Calculated properties

We ran r2SCAN+rVV10 on Ni₂Au₃Sr (P6/mmm, #191) (remark: doubtful: the cells may be in different spin or electronic states, so their differences needn't come from the stated change) and found that its density of states N(E) averaged over approximately EF ± 0.2 eV is 0.484 states/eV per atom.
When PdTe5 (C2/m) (+2% biaxial strain in the (001) plane) is calculated with v2-sregTM, the density of states N(E) averaged over approximately EF ± 0.2 eV is 0.138 states/eV per atom.
When AlCuCoRu (P4mm, #99) ([001], [110] shear strain component = +6.75%) is calculated with PBEsol+SOC, the density of states N(E) averaged over approximately EF ± 0.2 eV is 1.187 states/eV per atom, the largest single-site spin moment (m_max) is 1.015 μ_B and the largest absolute orbital contribution to an atom's magnetic moment is 0.066 μ_B.
When D019 Co₃Mo (under biaxial strain of +1% in the (0001) plane, other dimensions fixed) is calculated with PBEsol+SOC, the density of states N(E) averaged over approximately EF ± 0.2 eV is 0.786 states/eV per atom, the largest single-site spin moment (m_max) is 0.357 μ_B and the largest absolute orbital contribution to an atom's magnetic moment is 0.013 μ_B.
When Sr2IrInO6 (C2/m) is calculated with GGA-PBEsol, the density of states N(E) averaged over approximately EF ± 0.2 eV is 0.489 states/eV per atom and the largest single-site spin moment (m_max) is 1.076 μ_B.
When Al₂Ir (Fm-3m, #225) is calculated with HSE06 hybrid DFT, the density of states N(E) averaged over approximately EF ± 0.2 eV is 0.357 states/eV per atom and the Fermi-surface average of vF is 10.11 10⁵ m/s.
We ran r2SCAN meta-GGA on Au₅CdP (P4/mmm, #123) and found that its density of states N(E) averaged over approximately EF ± 0.2 eV is 0.350 states/eV per atom.
When TlCdLi₂ (F-43m, #216) is calculated with r2SCAN meta-GGA, the density of states N(E) averaged over approximately EF ± 0.2 eV is 0.248 states/eV per atom and the Fermi-surface average of vF is 11.28 10⁵ m/s.
When PbSnCr₆ (Pm-3, #200) (lattice fixed to that of Mo₆SnPb) is calculated with GGA-PBEsol (remark: doubtful: a control may not isolate what it is meant to, or may not be quite as described), the density of states N(E) averaged over approximately EF ± 0.2 eV is 0.984 states/eV per atom.
We ran r2SCAN+rVV10 on InFe₆Si (R-3m, #166) and found that its density of states N(E) averaged over approximately EF ± 0.2 eV is 0.574 states/eV per atom, its spin polarization ratio near the Fermi energy is -42.05 % and its largest single-site spin moment (m_max) is 2.675 μ_B.
We ran GGA-PBEsol on CuV₃Ti₂ (R-3m, #166) and found that its density of states N(E) averaged over approximately EF ± 0.2 eV is 1.126 states/eV per atom, its Hill shear modulus is 74.33 GPa, its isotropic Young's modulus in the Voigt–Reuss–Hill (VRH) scheme is 193.9 GPa, its C11 is 251.9 GPa, its C12 is 127.5 GPa and its C13 is 104.4 GPa.
When In₄Cu (Im-3m, #229) is calculated with PBEsol+SOC, the density of states N(E) averaged over approximately EF ± 0.2 eV is 0.397 states/eV per atom.